intermetallic Ni2CuGa [P-3m1, #164] by DFT-r2SCAN (remark: the magnetic order is undecided) => net spin moment 0.1 μB per atom
rubidium tetraiodozincate [P21/m, #11] by derived from HSE06, and from the study of self-trapping (r2SCAN, with the carrier's self-interaction removed) => computed band gap minus the self-trapped hole level depth 2.33 eV
lithium mercury gallium sulfide LiHg2GaS4 [Pmn21, #31] by DFT-r2SCAN => ion-clamped dielectric constant (r²SCAN) 6.12
betaII-trilithium vanadate by r2SCAN+U => G 36 GPa, modulus of elasticity 93 GPa
(11-26)-oriented intermetallic Zr2W3Os surface [R-3m, #166] by DFT-r2SCAN => γ_surf 3.2 J/m^2
vanadium iridium silicide VIrSi [F-43m, #216], (110) facet by DFT-r2SCAN => γ_surf 2.6 J/m^2
dysprosium sesquioxide [R-3m, #166] by DFT-r2SCAN => G 45 GPa, modulus of elasticity 123 GPa [measured: Dy2O3 (Ia-3): shear modulus = 65 GPa (ceramic, 298 K, extrapolated to zero porosity), Young's modulus = 170 GPa (nonporous)]
intermetallic Cu4Al [I4/m, #87] by DFT-r2SCAN => density 7.83 g/cm3, decomposition energy ΔEd (compound minus competing phases) 6 meV atom⁻¹, cohesive energy 3.99 eV/atom, density of states at the Fermi energy 0.28 per eV per atom
Be(NO3)2 [I-42d, #122] by r2SCAN+rVV10 => net spin moment 0.0 μB per atom
Na5In2SbTe4S4 [P2, #3] by DFT-r2SCAN => net spin moment 0.0 μB per atom
In2VO4(AsO4) [Amm2, #38] by DFT-HSE06 => computed direct band gap 4.26 eV
lanthanum platinum selenide La4PtSe3 [Cmmm, #65] by r2SCAN+rVV10 => mean atomic volume 28 Å³ per atom
barium phosphide Ba2P [R-3m, #166] by r2SCAN+rVV10 => density 3.50 g/cm3, decomposition energy ΔEd (compound minus competing phases) 28 meV atom⁻¹, cohesive energy 3.70 eV/atom, density of states at the Fermi energy 0.27 per eV per atom
CaGa2SiO6 [P21/c, #14] by DFT-r2SCAN => bulk modulus K 118 GPa
arsenious oxide [P21, #4] by G0W0 with spin-orbit coupling => computed Eg 5.3 eV [measured: As2O3 (monoclinic, P21/c): band gap = 4.0 eV]
Hf8B4O3 [R-3m, #166] by DFT-r2SCAN => average surface energy of the equilibrium crystal shape 1.89 J/m^2, ECS flatness 1, elongation of the equilibrium crystal shape 1.06, sphericity of the Wulff shape 0.89, ΔEf (5 nm particle) -1.263 eV/atom
BaMg3Ga2Ge2O10Cl2 [C2, #5] by DFT-HSE06 => computed direct band gap 5.63 eV, density 4.36 g/cm3, decomposition energy ΔEd (compound minus competing phases) 31 meV atom⁻¹
LaY2In3O9 [P63cm] by DFT-HSE06 => computed Eg 3.6 eV
zirconium(IV) selenide [P-3c1, #165], anion: Se by optB86b-vdW => ΔE_rxn for hydrolytic decomposition yielding H2Se -0.56 eV per H₂O
LiZnP [F-43m] by r2SCAN+rVV10 => net spin moment 0.0 μB per atom
Mg6PdTe35O78 [P1, #1] by DFT-r2SCAN => mean atomic volume 14 Å³ per atom
YSb3Si4As16Te12 [P1, #1] by DFT-r2SCAN => E_f -0.2 eV/atom
Y(BF4)3 [Fm-3c, #226] by DFT-r2SCAN => bulk modulus K 36 GPa
zirconium mercury nitride Zr13Hg6N8 [P-3m1, #164] by r2SCAN, quasi-harmonic to first order => average linear CTE at 300 K (r2SCAN) 8.7 ppm/K, average linear thermal expansion coefficient from 300 to 1000 K calculated with r2SCAN 9.4 ppm/K, Grüneisen γ (300 K, r²SCAN) 1.71, constant-volume thermal pressure coefficient at 300 K from the r2SCAN functional 3.87 MPa/K
Zn20Si20AsN39 [P1, #1] by DFT-r2SCAN => net spin moment 0.0 μB per atom
silver tantalum telluride Ag3TaTe4 [P-43m, #215] by DFT-r2SCAN => computed Eg 1.5 eV
(111)-oriented AgC2O2 surface [P21/c, #14] by r2SCAN+rVV10 => γ_surf 0.4 J/m^2
La2YbAlBr3 [P4/mmm] by r2SCAN+rVV10 => G 25 GPa, modulus of elasticity 61 GPa
tungsten aluminum silicide W3Al2Si4 [C2, #5], (20-1) facet by DFT-r2SCAN => E_vac − EF 4.5 eV
Ag3NbO4 [P-1] by DFT-r2SCAN => net spin moment 0.0 μB per atom
bismuth(III) chloride [P63/mmc, #194] by DFT-HSE06 => computed direct band gap 4.54 eV, computed band gap in the presence of spin-orbit coupling 3.09 eV
vanadium(II) phosphate [P4332, #212] by DFT-HSE06 => E_f -2.5 eV/atom